Calculated properties

Task: estimate the DFT (r2SCAN) result for SrCa2(PO4)2 (space group R-3m) (remark: has imaginary modes).
Answer: largest imaginary phonon frequency -113 cm-1, maximum phonon frequency 1149 cm-1 and highest Γ-point LO phonon wavenumber 1149 cm-1

Q: What does DFT (r2SCAN) give for rhombohedral CoAuSe2 (space group R-3m) (remark: has imaginary modes)?
A: The largest imaginary phonon frequency is -13 cm-1.

Q: What does DFT (r2SCAN) give for orthorhombic SrLaScO4 (space group Cmc21) (remark: has imaginary modes)?
A: The largest imaginary phonon frequency is -126 cm-1 and the maximum phonon frequency is 739 cm-1.

Task: estimate the DFT (r2SCAN) result for Bi2CrS4 (space group C2/m) (remark: has imaginary modes).
Answer: largest imaginary phonon frequency -133 cm-1

Q: What does DFT (r2SCAN) give for tetragonal silver hexafluorotitanate (space group P42/mnm) (remark: has imaginary modes)?
A: The largest imaginary phonon frequency is -32 cm-1, the maximum phonon frequency is 641 cm-1 and the highest Γ-point LO phonon wavenumber is 641 cm-1.

Task: estimate the r2SCAN+rVV10 result for orthorhombic SrSb2Se4 (space group Cmcm) (remark: has imaginary modes).
Answer: largest imaginary phonon frequency -56 cm-1

Task: estimate the DFT (r2SCAN) result for cubic Li6O(PO4)Cl (space group F-43m) (remark: has imaginary modes).
Answer: largest imaginary phonon frequency -99 cm-1, maximum phonon frequency 1097 cm-1 and highest Γ-point LO phonon wavenumber 1094 cm-1

Task: estimate the DFT (r2SCAN) result for cubic double perovskite Sr2MgTeO6 (space group Fm-3m) (remark: has imaginary modes).
Answer: largest imaginary phonon frequency -106 cm-1 and maximum phonon frequency 805 cm-1

Task: estimate the DFT (r2SCAN) result for Ba2AgCuSe2F2 (space group P-4m2) (remark: has imaginary modes).
Answer: largest imaginary phonon frequency -24 cm-1, maximum phonon frequency 344 cm-1 and highest Γ-point LO phonon wavenumber 344 cm-1

Task: estimate the DFT (r2SCAN) result for KPdF3 (space group Pm-3m) (remark: has imaginary modes).
Answer: largest imaginary phonon frequency -73 cm-1, maximum phonon frequency 518 cm-1 and highest Γ-point LO phonon wavenumber 518 cm-1

Task: estimate the DFT (r2SCAN) result for A15 Nb3In (remark: has imaginary modes).
Answer: largest imaginary phonon frequency -57 cm-1 and maximum phonon frequency 200 cm-1

Q: What does r2SCAN+rVV10 give for triclinic (O2)PdF5 (space group P1) (remark: has imaginary modes)?
A: The largest imaginary phonon frequency is -101 cm-1.

Task: estimate the DFT (r2SCAN) result for hexagonal Mg6CrN5 (space group P63/mcm) (remark: has imaginary modes).
Answer: largest imaginary phonon frequency -87 cm-1, maximum phonon frequency 936 cm-1 and highest Γ-point LO phonon wavenumber 936 cm-1

Task: estimate the DFT (r2SCAN) result for orthorhombic YCuSnSe2S (space group Cmcm) (remark: has imaginary modes).
Answer: largest imaginary phonon frequency -62 cm-1, maximum phonon frequency 288 cm-1 and highest Γ-point LO phonon wavenumber 287 cm-1

Q: What does DFT (r2SCAN) give for hexagonal Ba(BF4)(PF6) (space group P-62m) (remark: has imaginary modes)?
A: The largest imaginary phonon frequency is -40 cm-1, the maximum phonon frequency is 1150 cm-1 and the highest Γ-point LO phonon wavenumber is 1134 cm-1.

Q: What does DFT (r2SCAN) give for AgVF6 (space group C2/m) (remark: has imaginary modes)?
A: The largest imaginary phonon frequency is -32 cm-1, the maximum phonon frequency is 722 cm-1 and the highest Γ-point LO phonon wavenumber is 717 cm-1.

Task: estimate the r2SCAN+U result for orthorhombic Ca2VO4 (space group Pbam) (remark: has imaginary modes).
Answer: largest imaginary phonon frequency -108 cm-1, maximum phonon frequency 747 cm-1 and highest Γ-point LO phonon wavenumber 745 cm-1

Q: What does DFT (r2SCAN) give for tetragonal AgBiCr2O8 (space group I-4) (remark: has imaginary modes)?
A: The largest imaginary phonon frequency is -23 cm-1, the maximum phonon frequency is 944 cm-1 and the highest Γ-point LO phonon wavenumber is 935 cm-1.

Q: What does r2SCAN+rVV10 give for orthorhombic germanium(II) sulfide (space group Pmma) (remark: has imaginary modes)?
A: The largest imaginary phonon frequency is -19 cm-1.

Q: What does DFT (r2SCAN) give for rhombohedral SrCa3(CO3)4 (space group R32) (remark: has imaginary modes)?
A: The largest imaginary phonon frequency is -61 cm-1, the maximum phonon frequency is 1576 cm-1 and the highest Γ-point LO phonon wavenumber is 1576 cm-1.

Task: estimate the r2SCAN+rVV10 result for monoclinic PtTeSe4 (space group C2/m) (remark: has imaginary modes).
Answer: largest imaginary phonon frequency -11 cm-1

Q: What does r2SCAN+rVV10 give for Sn6Se5S (space group C2/m) (remark: has imaginary modes)?
A: The largest imaginary phonon frequency is -54 cm-1.

Q: What does DFT (r2SCAN) give for monoclinic SrAgRu2O8 (space group C2/m) (remark: has imaginary modes)?
A: The largest imaginary phonon frequency is -71 cm-1.

Q: What does r2SCAN+U give for K2NiF4-type La2CoO4 (remark: has imaginary modes)?
A: The largest imaginary phonon frequency is -123 cm-1, the maximum phonon frequency is 744 cm-1 and the highest Γ-point LO phonon wavenumber is 704 cm-1.

Q: What does DFT (r2SCAN) give for monoclinic Rb3H3P2O8 (space group C2/m) (remark: has imaginary modes)?
A: The largest imaginary phonon frequency is -874 cm-1, the maximum phonon frequency is 1508 cm-1 and the highest Γ-point LO phonon wavenumber is 1508 cm-1.

Task: estimate the r2SCAN+U result for monoclinic Sr3ZrV2O9 (space group C2) (remark: has imaginary modes).
Answer: largest imaginary phonon frequency -91 cm-1 and maximum phonon frequency 844 cm-1

Task: estimate the DFT (r2SCAN) result for orthorhombic calcium pyrotantalate (space group Cmcm) (remark: has imaginary modes).
Answer: largest imaginary phonon frequency -182 cm-1, maximum phonon frequency 972 cm-1 and highest Γ-point LO phonon wavenumber 913 cm-1

Task: estimate the DFT (r2SCAN) result for HoH3 (space group P-3c1) (remark: has imaginary modes).
Answer: largest imaginary phonon frequency -255 cm-1

Q: What does r2SCAN+rVV10 give for AgAu2PS4 (space group I222) (remark: has imaginary modes)?
A: The largest imaginary phonon frequency is -56 cm-1, the maximum phonon frequency is 536 cm-1 and the highest Γ-point LO phonon wavenumber is 528 cm-1.

Task: estimate the DFT (r2SCAN) result for AgAsS2O8 (space group R-3) (remark: has imaginary modes).
Answer: largest imaginary phonon frequency -161 cm-1, maximum phonon frequency 1255 cm-1 and highest Γ-point LO phonon wavenumber 1255 cm-1

Task: estimate the DFT (r2SCAN) result for tetragonal SrAgMgF6 (space group P42nm) (remark: has imaginary modes).
Answer: largest imaginary phonon frequency -105 cm-1, maximum phonon frequency 521 cm-1 and highest Γ-point LO phonon wavenumber 516 cm-1

Q: What does r2SCAN+rVV10 give for BaSrSiSe4 (space group P21/m) (remark: has imaginary modes)?
A: The largest imaginary phonon frequency is -18 cm-1, the maximum phonon frequency is 460 cm-1 and the highest Γ-point LO phonon wavenumber is 460 cm-1.